Relaxed structures from a DFT study of interstitial B near the interface of Si4O5N2 on Si(001)

They can include metastable forms and reference structures, such as a clean host or a free molecule. Learned potentials proposed many of the starting structures, and made any amorphous part.

A periodic cell (BH6N22O54Si154, net moment 1 μB), relaxed in r2SCAN:
237
Lattice="11.5491 0 0 0 11.5491 0 -0.5436 -0.5228 28.8671" pbc="T T T"
O 4.576 5.944 0.045
O 10.869 7.281 0.137
O 0.425 11.341 0.288
O 3.335 11.267 0.36
Si 9.225 3.829 0.52
Si 4.331 7.516 0.453
Si 10.327 11.417 0.492
Si 5.022 3.214 0.635
Si 2.131 3.534 0.644
Si 4.98 11.232 0.629
B 5.217 5.151 0.97
Si 9.442 7.455 1.001
Si 2.113 7.654 1.005
Si 1.862 11.358 1.134
Si 9.587 1.798 1.781
O 5.434 7.757 1.764
Si 1.873 5.547 2.026
Si 9.566 9.58 1.959
Si 5.493 1.516 2.108
Si 1.849 1.835 2.247
Si 9.443 5.514 2.209
Si 5.546 9.498 2.261
Si 1.797 9.454 2.421
Si 5.724 6.104 2.566
Si 7.603 1.755 3.23
Si 11.36 1.865 3.41
Si 11.464 5.577 3.429
Si 7.627 9.578 3.381
Si 3.721 1.751 3.625
Si 3.666 5.664 3.614
Si 11.323 9.467 3.55
Si 7.671 5.691 3.701
Si 3.71 9.524 3.732
Si 7.568 -0.071 4.77
Si 11.364 -0.084 4.799
Si 7.533 3.627 4.801
Si 11.383 7.51 4.848
Si 3.744 3.712 4.92
Si 11.405 3.715 4.858
Si 7.639 7.689 4.904
Si 3.683 7.564 5.004
Si 3.68 11.446 5.019
Si 1.698 -0.108 6.237
Si 9.467 -0.1 6.186
Si 1.776 3.707 6.235
Si 9.463 3.702 6.198
Si 5.677 7.579 6.248
Si 5.676 11.434 6.219
Si 5.667 3.695 6.251
Si 1.72 7.575 6.273
Si 9.521 7.585 6.284
Si 1.757 1.791 7.6
Si 5.645 1.772 7.601
Si 9.478 1.79 7.583
Si 1.76 5.634 7.606
Si 5.667 5.64 7.592
Si 9.458 5.628 7.588
Si 1.72 9.521 7.581
Si 5.645 9.513 7.587
Si 9.495 9.541 7.585
Si 3.699 1.761 8.928
Si 3.712 5.646 8.944
Si 3.67 9.517 8.898
Si 7.564 9.514 8.944
Si -0.153 1.779 8.96
Si 7.556 1.77 8.952
Si -0.166 5.63 8.966
Si 7.558 5.64 8.977
Si -0.156 9.539 8.97
Si 3.677 -0.149 10.306
Si 7.541 -0.138 10.346
Si -0.15 3.69 10.313
Si 3.701 3.683 10.275
Si 7.537 3.687 10.292
Si -0.153 7.603 10.291
Si 3.675 7.612 10.274
Si 7.55 7.597 10.299
Si -0.143 -0.123 10.364
Si 9.454 3.646 11.627
Si 5.612 3.691 11.641
Si 9.481 7.619 11.641
Si 5.599 7.67 11.623
Si 1.791 -0.151 11.72
Si 5.58 -0.145 11.68
Si 9.472 -0.133 11.706
Si 1.791 3.657 11.653
Si 1.763 7.572 11.671
Si 9.493 5.621 12.844
Si 5.547 5.702 12.855
Si 5.572 1.768 13.032
Si 1.768 5.593 12.969
Si 1.767 1.767 13.087
Si 9.452 1.775 13.076
Si 1.816 9.471 13.093
Si 5.627 9.533 13.121
Si 9.461 9.505 13.083
Si 7.527 5.78 14.045
Si -0.204 5.443 14.251
Si 3.704 5.676 14.317
Si 7.487 1.732 14.393
Si -0.142 9.427 14.406
Si -0.173 1.716 14.452
Si 3.691 1.821 14.459
Si 3.722 9.463 14.535
Si 7.568 9.63 14.52
Si 7.329 3.865 15.289
Si -0.123 7.369 15.528
Si 7.53 7.553 15.592
Si -0.185 -0.232 15.816
Si 3.74 -0.101 15.823
Si -0.257 3.62 15.837
Si 3.62 3.814 15.761
Si 3.734 7.479 15.877
Si 7.628 -0.015 16.057
Si 9.072 3.859 16.741
Si 5.63 4.451 16.809
Si 9.486 7.085 16.769
Si 5.776 6.801 16.943
Si 1.683 6.88 16.926
Si 1.748 0.179 17.023
H 1.735 1.677 17.048
Si 1.702 4.379 17.063
Si 5.588 -0.051 17.303
N 9.282 5.429 17.404
Si 9.677 -0.041 17.478
O 8.314 2.759 17.776
O 1.358 7.836 18.231
O 5.372 10.105 18.212
N 5.657 1.345 18.411
O 6.054 3.955 18.356
N 9.763 7.628 18.413
O 10.236 1.112 18.54
O 6.26 6.979 18.507
O 9.46 10.232 18.462
Si 6.912 2.595 18.599
O 1.969 3.717 18.551
Si 9.688 6 18.94
Si 1.838 -0.059 19.352
Si 9.37 8.928 19.415
O 11.117 5.431 19.453
Si 4.421 9.932 19.544
N 3.557 -0.109 19.596
O 3.406 8.66 19.56
Si 1.797 8.366 19.685
Si 4.54 1.316 19.761
Si 7.119 7.051 19.879
Si 10.864 1.316 20.04
N 1.04 1.482 19.952
Si 1.914 3.035 20.023
N 7.785 8.65 20.012
N 1.177 9.984 20.046
O 7.419 2.298 20.1
N 8.462 5.908 20.111
N 3.482 2.519 20.546
O 1.338 7.095 20.68
O 7.559 -0.322 20.807
Si 0.427 5.692 20.811
O 10.355 9.014 20.755
O 5.397 9.697 20.812
O 10.601 -0.012 20.917
O 10.146 2.494 20.902
H 6.127 6.824 20.931
O 1.312 4.287 20.975
Si 7.001 9.73 21.064
Si 7.049 1.168 21.223
Si -0.117 10.177 21.165
N 5.368 1.144 21.312
Si 8.983 5.625 21.715
H 2.889 0.506 22.044
Si 3.875 1.59 22.029
N 10.715 5.857 22.014
O 8.603 4.137 22.223
Si 9.245 2.658 22.264
O 7.992 1.632 22.454
O 8.064 6.667 22.555
O 7.289 9.251 22.601
O 0.52 10.318 22.658
Si 7.195 7.796 23.304
O 5.606 7.406 23.361
O 3.96 2.007 23.6
O 10.169 2.443 23.567
H 1.224 4.755 23.714
Si 10.909 6.161 23.698
O 10.743 7.747 24.037
Si 1.004 10.848 24.131
O 2.53 -0.148 24.3
H 7.015 4.372 24.346
N 0.809 5.475 24.291
O 3.189 8.07 24.336
O 9.609 5.529 24.461
O 0.074 0.535 24.59
Si 4.676 7.511 24.681
Si 3.576 0.98 24.838
Si 10.514 1.651 24.929
N 7.795 7.735 24.91
N 0.854 9.455 25.115
N 7.062 4.943 25.178
Si 8.338 6.077 25.308
Si 10.874 8.742 25.313
O 4.909 0.239 25.386
O 4.564 6.043 25.399
O 9.772 9.91 25.403
Si 2.161 8.47 25.546
O 9.237 0.915 25.607
N 5.347 8.643 25.794
Si 1.283 5.527 25.946
O 2.964 1.897 26.009
O -0.478 2.748 25.97
Si 7.035 8.826 26.018
N 7.278 10.541 26.007
Si 5.68 5.127 26.172
O 1.788 7.043 26.235
Si 8.905 11.009 26.234
O 2.387 4.407 26.312
Si 5.945 -0.079 26.61
N 5.025 3.632 26.723
O 10.845 7.897 26.688
O 2.919 9.365 26.653
Si 3.317 3.219 26.9
N 8.811 6.165 26.934
N -0.063 5.239 26.992
Si 4.433 9.156 27.135
O 6.556 1.308 27.188
Si 11.03 3.611 27.331
Si 10.403 6.506 27.401
O 6.241 5.981 27.462
O 7.384 8.365 27.545
O 9.24 10.978 27.826
Si 5.996 2.689 27.856
N 5.09 10.577 27.858
Si 7.574 6.785 27.95
O 9.616 3.585 28.087
O 4.406 7.981 28.24
O 0.431 2.869 28.39
H 1.049 7.378 28.52
N 2.999 2.785 28.552
O 7.233 3.412 28.626

A periodic cell (BH6N22O54Si154, charge -1), relaxed in r2SCAN:
237
Lattice="11.5491 0 0 0 11.5491 0 -0.5436 -0.5228 28.8671" pbc="T T T"
O 10.912 7.322 0.154
O 0.421 11.324 0.281
O 3.328 11.277 0.327
B 4.541 5.071 0.415
Si 4.409 7.602 0.434
Si 9.165 3.835 0.498
Si 10.325 11.433 0.514
Si 2.238 3.642 0.639
Si 4.979 11.24 0.602
Si 9.476 7.453 1.013
Si 2.196 7.612 1.073
Si 1.866 11.353 1.111
Si 6.536 3.289 1.271
O 5.59 7.911 1.529
Si 9.588 1.806 1.787
Si 9.564 9.577 1.97
Si 5.576 1.416 2.112
Si 1.748 5.527 2.07
Si 5.584 9.482 2.147
Si 1.896 1.852 2.18
Si 5.442 5.057 2.249
Si 9.315 5.489 2.188
Si 1.802 9.447 2.412
Si 7.646 1.629 3.263
Si 11.398 1.832 3.365
Si 11.335 5.538 3.423
Si 7.61 9.572 3.373
Si 7.389 5.633 3.458
Si 11.33 9.446 3.542
Si 3.755 1.703 3.573
Si 3.574 5.42 3.593
Si 3.755 9.451 3.661
Si 7.507 3.609 4.701
Si 11.371 3.661 4.841
Si 11.354 7.47 4.818
Si 7.535 7.592 4.759
Si 7.621 11.405 4.829
Si 11.393 11.441 4.786
Si 3.719 7.434 4.867
Si 3.666 3.577 4.986
Si 3.713 11.373 4.957
Si 5.663 3.628 6.207
Si 9.409 3.654 6.152
Si 1.748 7.483 6.177
Si 5.651 7.52 6.198
Si 9.435 7.509 6.177
Si 1.733 11.379 6.201
Si 5.684 11.38 6.206
Si 9.51 11.382 6.203
Si 1.708 3.608 6.263
Si 9.433 5.582 7.542
Si 1.736 9.435 7.518
Si 9.483 9.446 7.543
Si 1.723 1.702 7.611
Si 5.634 1.723 7.583
Si 9.451 1.746 7.564
Si 1.75 5.578 7.574
Si 5.657 5.582 7.552
Si 5.619 9.451 7.556
Si 3.685 1.719 8.913
Si 7.538 1.722 8.943
Si 3.704 5.598 8.913
Si 7.543 5.597 8.949
Si 11.364 5.593 8.929
Si -0.154 9.449 8.915
Si 3.657 9.464 8.878
Si 7.549 9.462 8.91
Si 11.363 1.719 8.956
Si -0.165 3.65 10.285
Si 3.688 3.644 10.258
Si 7.525 3.649 10.275
Si -0.157 7.55 10.279
Si 3.666 7.564 10.256
Si 7.539 7.554 10.279
Si -0.17 11.348 10.326
Si 3.66 11.355 10.286
Si 7.526 11.359 10.325
Si 1.775 3.631 11.636
Si 9.445 3.615 11.612
Si 5.6 3.661 11.629
Si 5.588 7.637 11.611
Si 9.471 7.585 11.629
Si 1.768 -0.19 11.696
Si 5.564 -0.181 11.665
Si 9.456 -0.184 11.69
Si 1.757 7.532 11.665
Si 9.485 5.589 12.838
Si 5.538 5.673 12.849
Si 5.561 1.739 13.021
Si 1.758 5.561 12.967
Si 1.746 1.737 13.068
Si 9.443 1.738 13.059
Si 1.804 9.443 13.086
Si 5.613 9.505 13.114
Si 9.447 9.472 13.085
Si 7.519 5.757 14.04
Si -0.215 5.424 14.253
Si 3.694 5.656 14.313
Si -0.186 1.699 14.449
Si 7.478 1.713 14.386
Si 3.672 1.801 14.445
Si -0.153 9.409 14.407
Si 3.712 9.45 14.535
Si 7.551 9.615 14.522
Si 7.322 3.847 15.292
Si -0.131 7.351 15.532
Si 7.522 7.536 15.586
Si -0.188 -0.244 15.819
Si 3.731 -0.108 15.83
Si -0.273 3.605 15.846
Si 3.604 3.797 15.758
Si 3.725 7.463 15.874
Si 7.611 -0.018 16.07
Si 9.055 3.856 16.76
Si 5.614 4.441 16.804
Si 9.476 7.083 16.776
Si 5.77 6.794 16.944
Si 1.676 6.878 16.937
Si 1.741 0.173 17.038
H 1.726 1.673 17.044
Si 1.693 4.369 17.075
Si 5.568 -0.035 17.334
N 9.268 5.429 17.417
Si 9.673 -0.031 17.482
O 8.287 2.765 17.798
O 1.362 7.855 18.231
O 5.342 10.118 18.233
O 6.026 3.961 18.357
N 9.753 7.64 18.417
O 10.229 1.14 18.529
N 5.635 1.349 18.459
O 6.266 6.987 18.503
O 9.469 10.245 18.47
Si 6.885 2.608 18.627
O 1.97 3.712 18.564
Si 9.675 6.012 18.951
Si 1.827 -0.043 19.377
Si 9.37 8.944 19.426
O 11.108 5.445 19.457
N 3.542 -0.092 19.644
O 3.392 8.679 19.585
Si 4.407 9.95 19.576
Si 1.782 8.385 19.695
Si 4.522 1.332 19.826
Si 7.112 7.077 19.886
Si 10.842 1.341 20.04
N 1.023 1.496 19.967
Si 1.902 3.048 20.046
N 7.777 8.681 20.012
O 7.386 2.342 20.133
N 8.453 5.934 20.122
N 1.159 10.001 20.061
N 3.462 2.539 20.593
O 1.328 7.11 20.68
O 7.531 -0.279 20.802
Si 0.413 5.712 20.819
O 10.351 9.035 20.771
O 5.395 9.716 20.833
O 10.553 0.001 20.883
O 10.134 2.516 20.916
H 6.114 6.853 20.93
O 1.296 4.307 20.981
Si 7.003 9.763 21.075
Si -0.134 10.219 21.182
Si 7.032 1.204 21.257
N 5.352 1.187 21.38
Si 8.979 5.666 21.732
N 10.712 5.896 22.016
H 2.902 0.539 22.119
Si 3.86 1.646 22.11
O 8.592 4.175 22.223
Si 9.238 2.698 22.286
O 7.992 1.661 22.473
O 8.073 6.73 22.549
O 7.323 9.306 22.605
O 0.509 10.469 22.658
O 5.625 7.479 23.345
Si 7.215 7.853 23.325
O 10.146 2.507 23.598
O 3.895 2.118 23.672
H 1.225 4.83 23.724
Si 10.916 6.228 23.699
O 10.715 7.813 24.022
Si 0.956 10.963 24.168
N 0.829 5.575 24.283
O 3.203 8.12 24.276
O 2.451 0.03 24.385
H 7.078 4.404 24.359
O 9.621 5.579 24.446
O -0.001 0.611 24.661
Si 4.685 7.568 24.663
Si 3.55 1.098 24.945
N 7.81 7.796 24.926
Si 10.436 1.731 24.99
N 7.088 5.031 25.149
N 0.826 9.515 25.062
Si 8.372 6.136 25.323
Si 10.86 8.794 25.316
O 4.895 0.296 25.357
O 4.594 6.096 25.364
O 9.758 9.96 25.435
Si 2.166 8.563 25.471
O 9.158 0.965 25.618
N 5.346 8.687 25.791
Si 1.343 5.617 25.935
O 10.917 2.836 26.048
Si 7.027 8.882 26.039
N 7.252 10.6 26.014
O 3.068 1.976 26.224
O 2.474 4.489 26.177
Si 5.727 5.223 26.163
O 1.827 7.149 26.205
Si 8.875 11.054 26.262
O 2.922 9.582 26.459
Si 5.915 -0.009 26.607
O 10.886 7.929 26.677
N 5.109 3.733 26.754
N 8.876 6.21 26.938
Si 3.405 3.409 26.962
N 0.035 5.288 27.02
Si 4.373 9.274 27.065
O 6.452 1.37 27.219
Si -0.381 3.649 27.425
O 6.298 6.115 27.413
Si 10.469 6.538 27.422
O 7.44 8.438 27.552
Si 6.194 2.859 27.84
N 5.068 10.641 27.825
O 9.228 11.023 27.846
O 7.691 3.51 27.962
Si 7.641 6.854 27.954
O 0.818 2.831 28.15
O 4.121 8.165 28.167
O 10.03 3.662 28.542
O 4.035 5.665 28.506
H 1.133 7.282 28.576
N 3.214 3.436 28.713

A periodic cell (BH6N22O54Si154, charge +1), relaxed in r2SCAN:
237
Lattice="11.5491 0 0 0 11.5491 0 -0.5436 -0.5228 28.8671" pbc="T T T"
O 10.957 7.162 0.079
O 0.402 11.356 0.329
Si 4.363 7.266 0.383
O 3.303 11.406 0.385
Si 9.314 3.805 0.502
Si 10.306 11.415 0.548
N 3.689 3.86 0.591
Si 4.942 11.38 0.609
Si 9.535 7.378 0.944
Si 2.053 3.611 0.994
Si 5.339 3.577 1.008
Si 2.185 7.578 1.073
Si 1.835 11.373 1.166
O 5.571 6.894 1.429
Si 9.58 1.781 1.836
Si 9.601 9.507 1.932
Si 5.561 1.589 2.16
Si 9.403 5.476 2.213
Si 1.695 5.586 2.223
Si 5.543 9.764 2.268
Si 1.785 1.775 2.381
Si 5.641 5.497 2.359
Si 1.806 9.425 2.398
Si 7.637 1.678 3.315
Si 7.633 9.49 3.334
Si 11.306 1.831 3.511
Si 3.639 5.524 3.61
Si 7.564 5.563 3.625
Si 11.33 5.576 3.559
Si 11.333 9.435 3.552
Si 3.733 1.711 3.654
Si 3.726 9.419 3.693
Si 7.555 3.568 4.843
Si 7.559 7.577 4.831
Si 7.579 11.379 4.79
Si 11.343 11.409 4.835
Si 11.369 3.684 4.939
Si 11.333 7.513 4.901
Si 3.71 3.64 4.988
Si 3.712 7.453 4.965
Si 3.714 11.372 5.002
Si 1.733 7.515 6.244
Si 1.713 11.38 6.223
Si 5.685 11.364 6.233
Si 9.459 11.369 6.224
Si 1.752 3.65 6.289
Si 5.664 3.634 6.269
Si 9.441 3.652 6.269
Si 5.662 7.524 6.252
Si 9.436 7.549 6.264
Si 1.751 1.722 7.616
Si 5.641 1.714 7.615
Si 9.451 1.724 7.615
Si 1.755 5.6 7.622
Si 5.663 5.589 7.606
Si 9.428 5.605 7.609
Si 1.724 9.461 7.569
Si 5.636 9.452 7.604
Si 9.452 9.472 7.614
Si 3.693 1.714 8.939
Si 3.659 9.476 8.905
Si -0.163 1.715 8.97
Si 7.539 1.719 8.982
Si 3.706 5.61 8.954
Si 7.541 5.609 9.004
Si 11.369 5.609 8.972
Si -0.164 9.478 8.957
Si 7.538 9.474 8.979
Si 3.693 3.644 10.277
Si -0.163 3.651 10.3
Si 7.525 3.65 10.303
Si -0.158 7.57 10.307
Si 3.668 7.578 10.285
Si 7.535 7.562 10.329
Si 3.666 11.358 10.315
Si -0.156 -0.182 10.364
Si 7.523 -0.178 10.375
Si 1.778 3.63 11.648
Si 9.449 3.616 11.628
Si 5.601 3.662 11.649
Si 5.584 7.649 11.644
Si 1.778 -0.183 11.725
Si 5.562 -0.173 11.698
Si 9.465 -0.168 11.716
Si 1.757 7.547 11.687
Si 9.475 7.596 11.658
Si 9.489 5.593 12.847
Si 5.536 5.675 12.859
Si 5.561 1.745 13.042
Si 1.759 5.564 12.97
Si 1.754 1.745 13.087
Si 9.449 1.749 13.079
Si 1.808 9.452 13.109
Si 5.615 9.515 13.139
Si 9.455 9.485 13.103
Si 7.519 5.763 14.041
Si -0.21 5.425 14.254
Si 3.695 5.655 14.316
Si 7.482 1.714 14.394
Si -0.15 9.421 14.426
Si -0.179 1.706 14.46
Si 3.678 1.809 14.462
Si 3.714 9.457 14.549
Si 7.558 9.627 14.532
Si 7.319 3.849 15.283
Si -0.129 7.354 15.526
Si 7.521 7.545 15.582
Si -0.183 -0.23 15.834
Si 3.74 -0.103 15.836
Si -0.263 3.612 15.847
Si 3.611 3.803 15.766
Si 3.727 7.464 15.864
Si 7.629 -0.013 16.075
Si 9.061 3.855 16.736
Si 5.624 4.45 16.804
Si 9.474 7.083 16.761
Si 5.765 6.803 16.934
Si 1.682 6.88 16.92
Si 1.752 0.193 17.034
H 1.739 1.692 17.029
Si 1.699 4.377 17.073
Si 5.589 -0.032 17.321
N 9.248 5.43 17.387
Si 9.684 -0.022 17.504
O 8.307 2.758 17.773
O 1.379 7.883 18.194
O 5.372 10.124 18.223
N 5.658 1.364 18.425
O 6.053 3.974 18.351
N 9.749 7.627 18.402
O 6.234 7.012 18.495
O 9.481 10.233 18.459
O 10.226 1.124 18.58
Si 6.91 2.616 18.61
O 1.977 3.717 18.555
Si 9.652 5.998 18.925
Si 1.842 -0.035 19.363
O 11.093 5.418 19.402
Si 9.377 8.931 19.41
N 3.561 -0.085 19.612
O 3.418 8.682 19.569
Si 4.43 9.956 19.562
Si 1.806 8.393 19.66
Si 4.542 1.341 19.779
Si 7.092 7.087 19.869
N 1.04 1.498 19.969
Si 1.909 3.053 20.037
N 7.786 8.678 20.001
N 1.178 10.002 20.029
Si 10.865 1.325 20.081
O 7.417 2.354 20.116
N 8.415 5.917 20.088
N 3.479 2.543 20.567
O 1.334 7.108 20.625
O 10.367 9.016 20.743
O 7.572 -0.266 20.778
Si 0.403 5.723 20.752
O 5.418 9.734 20.824
H 6.103 6.871 20.925
O 10.614 -0.01 20.952
O 10.164 2.501 20.962
O 1.285 4.32 20.959
Si 7.028 9.782 21.051
Si 7.06 1.213 21.233
Si -0.103 10.175 21.165
N 5.377 1.177 21.326
Si 8.956 5.672 21.69
N 10.676 5.974 21.915
H 2.9 0.531 22.067
Si 3.886 1.615 22.05
O 8.627 4.186 22.242
Si 9.256 2.698 22.317
O 7.997 1.673 22.472
O 8.064 6.732 22.542
O 7.368 9.339 22.588
O 0.571 10.289 22.646
Si 7.245 7.894 23.307
O 5.646 7.567 23.368
H 1.262 5.063 23.462
O 3.987 2.008 23.63
Si 10.898 6.367 23.565
O 10.146 2.505 23.653
O 10.671 7.941 23.933
N 0.821 5.731 24.082
Si 1.02 10.841 24.12
H 7.134 4.468 24.217
O 2.53 -0.128 24.325
O 9.693 5.66 24.4
O 3.25 8.174 24.36
O 0.036 0.503 24.53
Si 4.726 7.591 24.693
Si 3.606 0.966 24.853
N 7.841 7.82 24.918
Si 10.534 1.643 24.963
N 7.162 5.043 25.047
N 0.885 9.471 25.14
O 4.658 6.09 25.331
Si 8.419 6.161 25.252
Si 10.889 8.781 25.311
O 4.922 0.195 25.393
O 2.481 4.403 25.537
O 9.798 9.938 25.542
Si 2.196 8.484 25.573
O 9.241 0.944 25.657
Si 1.344 5.557 25.697
N 5.38 8.633 25.904
O 3.063 1.896 26.064
O -0.352 2.622 26.063
Si 5.806 5.181 26.055
Si 7.069 8.857 26.072
N 7.276 10.581 26.093
O 1.864 7.016 26.184
Si 8.903 11.052 26.307
Si 3.408 3.437 26.47
N 5.189 3.648 26.501
O 10.918 7.809 26.599
Si 5.902 -0.075 26.668
O 2.931 9.293 26.763
N 0.09 5.176 26.872
N 8.89 6.123 26.886
Si 10.508 6.415 27.327
Si 4.446 9.09 27.253
O 6.343 1.313 27.372
Si -0.277 3.561 27.369
O 6.307 5.968 27.418
O 7.48 8.344 27.567
Si 6.001 2.837 27.85
O 9.202 -0.489 27.906
Si 7.66 6.746 27.915
N 5.068 10.562 27.907
O 9.935 3.549 28.272
B 3.229 4.139 28.258
O 3.545 5.468 28.258
O 0.836 2.939 28.37
O 7.43 3.398 28.427
O 4.445 7.994 28.444
H 1.133 7.244 28.57

A periodic cell (BH6N22O54Si154, charge -1), relaxed in r2SCAN:
237
Lattice="11.5491 0 0 0 11.5491 0 -0.5436 -0.5228 28.8671" pbc="T T T"
O 10.98 7.208 0.096
O 0.402 11.34 0.34
O 3.298 11.364 0.386
Si 9.295 3.809 0.513
N 3.654 3.782 0.602
Si 4.658 7.166 0.618
Si 10.31 11.403 0.566
Si 4.946 11.258 0.657
Si 5.297 3.467 1.028
Si 2.026 3.582 1.014
Si 9.552 7.399 0.965
Si 2.373 7.527 1.119
Si 1.843 11.324 1.18
O 5.783 8.047 1.596
Si 9.574 1.783 1.846
Si 9.58 9.525 1.971
Si 5.547 1.498 2.135
Si 5.561 5.474 2.122
Si 9.379 5.489 2.216
Si 1.698 5.573 2.224
Si 5.57 9.554 2.191
Si 1.784 1.738 2.392
Si 1.827 9.377 2.407
Si 7.609 1.71 3.311
Si 7.615 9.613 3.382
Si 11.305 1.823 3.515
Si 7.442 5.628 3.498
Si 11.324 5.575 3.545
Si 11.347 9.435 3.546
Si 3.678 5.512 3.55
Si 3.742 1.706 3.655
Si 3.746 9.471 3.7
Si 7.524 3.651 4.774
Si 7.539 7.62 4.765
Si 7.609 11.443 4.826
Si 11.345 11.406 4.842
Si 11.361 3.69 4.931
Si 3.709 7.461 4.904
Si 11.323 7.512 4.893
Si 3.711 3.658 4.961
Si 3.703 11.377 5.013
Si 5.661 3.657 6.245
Si 9.409 3.68 6.229
Si 1.742 7.512 6.212
Si 5.652 7.543 6.212
Si 9.404 7.553 6.227
Si 1.714 11.403 6.232
Si 5.684 11.398 6.232
Si 9.47 11.408 6.245
Si 1.753 3.659 6.27
Si 1.722 9.462 7.546
Si 1.738 1.742 7.616
Si 5.641 1.742 7.605
Si 9.454 1.766 7.613
Si 1.749 5.61 7.604
Si 5.658 5.614 7.578
Si 9.419 5.621 7.587
Si 5.631 9.466 7.578
Si 9.441 9.479 7.59
Si 3.69 1.737 8.927
Si 3.704 5.625 8.935
Si 3.656 9.488 8.886
Si 11.379 9.483 8.934
Si 7.535 1.74 8.975
Si -0.169 1.752 8.973
Si 7.533 5.622 8.985
Si 11.362 5.621 8.954
Si 7.53 9.483 8.961
Si -0.165 -0.17 10.341
Si 3.663 -0.176 10.297
Si -0.165 3.677 10.303
Si 3.69 3.664 10.268
Si 7.522 3.668 10.296
Si -0.164 7.581 10.293
Si 3.664 7.592 10.27
Si 7.531 7.573 10.315
Si 7.52 -0.166 10.358
Si 9.444 3.633 11.624
Si 1.778 3.65 11.644
Si 5.597 3.677 11.642
Si 9.471 7.606 11.647
Si 5.58 7.658 11.632
Si 1.772 -0.171 11.707
Si 5.558 -0.162 11.684
Si 9.461 -0.16 11.703
Si 1.754 7.559 11.673
Si 9.485 5.606 12.845
Si 5.534 5.689 12.854
Si 5.558 1.756 13.031
Si 1.76 5.581 12.967
Si 1.751 1.756 13.074
Si 9.446 1.759 13.069
Si 1.804 9.464 13.096
Si 5.613 9.525 13.128
Si 9.452 9.494 13.093
Si 7.516 5.774 14.039
Si -0.211 5.437 14.249
Si 3.694 5.667 14.313
Si 7.479 1.723 14.386
Si -0.152 9.43 14.417
Si -0.182 1.714 14.451
Si 3.674 1.816 14.452
Si 3.711 9.465 14.539
Si 7.556 9.633 14.524
Si 7.32 3.858 15.279
Si -0.129 7.364 15.524
Si 7.521 7.554 15.582
Si -0.186 -0.223 15.828
Si 3.736 -0.096 15.828
Si -0.262 3.62 15.84
Si 3.611 3.81 15.76
Si 3.728 7.474 15.865
Si 7.627 -0.006 16.067
Si 9.062 3.862 16.732
Si 5.624 4.454 16.801
Si 9.476 7.089 16.76
Si 5.767 6.808 16.935
Si 1.682 6.885 16.917
Si 1.749 0.195 17.03
H 1.737 1.694 17.035
Si 1.7 4.38 17.07
Si 5.585 -0.028 17.312
N 9.256 5.436 17.387
Si 9.681 -0.019 17.499
O 8.307 2.766 17.771
O 1.377 7.883 18.196
O 5.372 10.127 18.217
N 5.654 1.367 18.42
O 6.053 3.974 18.351
N 9.753 7.632 18.403
O 6.244 7.008 18.496
O 9.477 10.237 18.459
O 10.225 1.129 18.576
Si 6.909 2.616 18.605
O 1.982 3.716 18.554
Si 9.661 6.002 18.926
Si 1.842 -0.036 19.359
O 11.104 5.425 19.404
Si 9.377 8.934 19.411
N 3.561 -0.086 19.607
O 3.418 8.684 19.562
Si 4.431 9.957 19.556
Si 1.806 8.393 19.661
Si 4.541 1.341 19.78
Si 7.102 7.079 19.872
N 1.04 1.498 19.966
Si 1.914 3.052 20.037
N 7.787 8.675 20.003
N 1.179 10.002 20.028
Si 10.865 1.327 20.078
O 7.422 2.34 20.106
N 8.427 5.913 20.088
N 3.481 2.539 20.571
O 1.341 7.108 20.627
O 10.37 9.019 20.742
O 7.573 -0.278 20.783
Si 0.408 5.723 20.762
O 5.417 9.73 20.817
O 10.609 -0.012 20.937
H 6.106 6.86 20.92
O 10.167 2.498 20.965
O 1.29 4.317 20.957
Si 7.026 9.77 21.061
Si 7.063 1.205 21.229
Si -0.102 10.178 21.169
N 5.38 1.172 21.319
Si 8.965 5.67 21.697
N 10.685 5.966 21.923
H 2.906 0.521 22.058
Si 3.893 1.603 22.061
O 8.628 4.179 22.23
Si 9.258 2.695 22.324
O 7.997 1.669 22.466
O 8.066 6.738 22.52
O 7.356 9.324 22.593
O 0.57 10.311 22.641
Si 7.242 7.875 23.32
O 5.65 7.529 23.36
H 1.216 4.982 23.506
O 4.006 1.988 23.633
Si 10.903 6.348 23.586
O 10.138 2.498 23.659
O 10.684 7.923 23.943
N 0.818 5.697 24.1
Si 1.017 10.851 24.13
O 2.522 -0.108 24.311
H 7.145 4.441 24.259
O 3.254 8.132 24.34
O 9.675 5.644 24.384
O 0.028 0.51 24.533
Si 4.732 7.557 24.698
Si 3.609 0.962 24.879
N 7.852 7.805 24.918
Si 10.522 1.642 24.984
N 7.172 5.027 25.079
N 0.888 9.469 25.12
O 4.677 6.058 25.334
Si 8.426 6.148 25.278
Si 10.895 8.781 25.317
O 4.906 0.168 25.414
O 9.802 9.939 25.531
O 2.487 4.402 25.56
Si 2.211 8.486 25.558
O 9.232 0.931 25.662
Si 1.354 5.554 25.726
N 5.385 8.612 25.88
O 3.053 1.906 26.064
O -0.374 2.637 26.067
Si 5.811 5.155 26.094
Si 7.061 8.838 26.075
N 7.271 10.56 26.093
O 1.849 7.03 26.167
Si 8.893 11.035 26.32
Si 3.41 3.443 26.518
N 5.195 3.619 26.512
O 10.928 7.821 26.608
Si 5.876 -0.133 26.704
O 2.954 9.341 26.695
N 0.093 5.179 26.89
N 8.915 6.132 26.899
Si 4.432 9 27.262
O 6.327 1.264 27.38
Si -0.295 3.567 27.39
O 6.338 5.943 27.445
Si 10.529 6.432 27.356
O 7.481 8.33 27.564
Si 5.968 2.783 27.882
Si 7.679 6.742 27.939
N 5.073 10.472 27.924
O 9.209 11.041 27.911
O 9.896 3.574 28.258
B 3.231 4.141 28.316
O 3.569 5.438 28.323
O 4.313 7.781 28.261
O 0.785 2.908 28.392
O 7.404 3.352 28.444
H 1.299 7.178 28.618
